DFT results

Rb$_2$GeOSeS [C2/m, monoclinic]; r2SCAN+rVV10; hole effective mass along b 2.0 m_0; hole effective mass m$_h$* at 18° from [001] 4.1 m_0; effective hole mass along a direction tilted 18° from the normal to the b–c plane 9.2 m_0
Nb$_2$FePtSn$_2$ [I$\bar{4}$2d, tetragonal]; r²SCAN; hole effective mass in the ab plane 0.99 m_0; hole eff. mass (c direction) 33 m_0
Cs$_2$SnAs$_2$ [Ibam, orthorhombic]; r2SCAN+rVV10; hole eff. mass (c direction) 0.78 m_0; hole effective mass along b 1.1 m_0; m$_h$* (∥ a) 1.7 m_0
K8ZnTl10 [P4/nnc]; r²SCAN; hole effective mass in the ab plane 1.1 m_0; hole eff. mass (c direction) 0.84 m_0
BiCrO$_4$ [Cmmm, orthorhombic]; r2SCAN+U; hole eff. mass (c direction) 1.7 m_0; hole effective mass along b 6.0 m_0; m$_h$* (∥ a) 6.9 m_0
Sr$_2$ZnF$_6$ [Cmce, orthorhombic]; r²SCAN; hole eff. mass (c direction) 4.0 m_0; m$_h$* (∥ a) 4.5 m_0
FeSO$_3$ [Pnma, orthorhombic]; r2SCAN+U; hole eff. mass (c direction) 2.9 m_0; m$_h$* (∥ a) 7.9 m_0; hole effective mass along b 12 m_0
C2H3N5O2 [P212121]; r2SCAN+rVV10; m$_h$* (∥ a) 7.7 m_0; hole eff. mass (c direction) 8.2 m_0; hole effective mass along b 20 m_0
ZnCr$_2$PaO$_8$ [F222, orthorhombic]; r2SCAN+U; m$_h$* (∥ a) 1.6 m_0; hole eff. mass (c direction) 19 m_0
CsBaAs [Pnma, orthorhombic]; r2SCAN+rVV10; hole effective mass along b 0.92 m_0; m$_h$* (∥ a) 1.6 m_0; hole eff. mass (c direction) 1.7 m_0
Ba$_3$GdFe$_2$O$_9$ [P3m1, trigonal]; r2SCAN+U; hole effective mass in the ab plane 1.8 m_0
Li$_2$BeSiS$_4$ [I$\bar{4}$, tetragonal]; r²SCAN; hole effective mass in the ab plane 1.5 m_0; hole eff. mass (c direction) 1.1 m_0
FrAmCl$_3$ [I4/mcm, tetragonal]; r2SCAN+rVV10; hole effective mass in the ab plane 2.8 m_0; hole eff. mass (c direction) 3.8 m_0
TbDyAg$_2$S$_4$ [Cmm2, orthorhombic]; r²SCAN; hole eff. mass (c direction) 0.71 m_0; hole effective mass along b 0.74 m_0; m$_h$* (∥ a) 0.74 m_0
K$_5$CuTeS$_2$ [P4/mmm, tetragonal]; r2SCAN+rVV10; hole effective mass in the ab plane 2.8 m_0; hole eff. mass (c direction) 6.4 m_0
HfGeO$_4$ [I4$_1$/amd, tetragonal]; r²SCAN; hole effective mass in the ab plane 2.0 m_0; hole eff. mass (c direction) 5.7 m_0